monoclinic Al2 Se2 Te2 Zn1 in C2, no. 5, calculated at 600 K by r2SCAN+rVV10 -> median mean free path of heat carriers 45 nm, median speed of heat-carrying phonons 2.1 km/s, median phonon lifetime (heat-carrying modes) 19 ps
orthorhombic Ge2 Ir1 Y1 in Immm, no. 71 by r2SCAN (remark: without LO-TO splitting) -> highest Γ-point phonon frequency 265 cm^-1
botallackite (dicopper chloride trihydroxide), calculated at 300 K by r2SCAN+rVV10 -> 50% thermal conductivity accumulation frequency 60 cm^-1, 90% thermal conductivity accumulation frequency 195 cm^-1
defect chalcopyrite mercury gallium telluride by r2SCAN+rVV10 and r2SCAN -> maximum TSM electromechanical coupling k² 0.8 %, highest transverse thin-film piezoelectric coefficient e$_{31}$,f 0.17 C/m2, energy-harvesting figure of merit FOM_max 0.22 GPa